Simulation summary

With TASK, we obtain for Zn on Si's site near the interface of amorphous SiO2 on amorphous InGaZnO4 (0.8 Å into the amorphous SiO2 from interface 2, at a site bonded to 4 O) (remark: one site in one model; includes a wider rearrangement of the stack; involves a charge at which the stack's own anions bond to each other; not converged with the cell's size; the same calculation in HSE06 missed its lab check) a Fermi level above the amorphous InGaZnO4 VBM at which charge states 0 and -2 have equal formation energy of 0.59 eV.
With TASK, we obtain for interstitial O near the interface of amorphous HfO2 on amorphous InGaZnO4 (0.7 Å into the amorphous InGaZnO4 from interface 2, bonded to 1 Hf + 1 In + 1 O at charge +1, bonded to 2 Hf + 1 In at charge -2) (remark: one site in one model; a metastable level in HSE06; the defect moves or rebonds away from this site; the same calculation in HSE06 missed its lab check) a Fermi level above the amorphous InGaZnO4 VBM at which charge states -1 and -2 have equal formation energy of 1.46 eV.
With TASK, we obtain for V_O with added N near the a-Al2O3/a-InGaZnO4 interface (1.2 Å into the amorphous Al2O3 from interface 1) (remark: one site in one model; a metastable level in HSE06; includes a wider rearrangement of the stack; the same calculation in HSE06 missed its lab check) a Fermi level above the amorphous InGaZnO4 VBM at which charge states +2 and +1 have equal formation energy of 2.23 eV.